Calculated properties

When zinc tungsten nitride (ZnWN2) in P6_3/mmc, hexagonal is calculated with DFT-HSE06, the bulk modulus B0 is 297 GPa.
When VAu3 intermetallic in Pm-3m, cubic is calculated with DFT-PBEsol, the bulk modulus B0 is 162 GPa.
When Ca2MgHg4Ga3 in P-4m2 is calculated with DFT-PBEsol, the bulk modulus B0 is 56 GPa.
When copper gold sulfide (Cu3AuS2) in R32, rhombohedral is calculated with MACE-MPA-0 (machine-learned potential), the bulk modulus B0 is 32 GPa.
When Lu4Co2Sn5 in C2/m is calculated with MACE-MPA-0 (machine-learned potential), the bulk modulus B0 is 75 GPa.
When IrGe in Pnma is calculated with DFT-HSE06, the bulk modulus B0 is 184 GPa.
When Nd2MnIr2 in C2/m is calculated with PET-OMat-S (machine-learned potential) (remark: doubtful), the bulk modulus B0 is 100 GPa.
We ran DFT-HSE06 on tantalum niobium nitride (TaNb2N3) in R32, rhombohedral and found that its bulk modulus B0 is 359 GPa.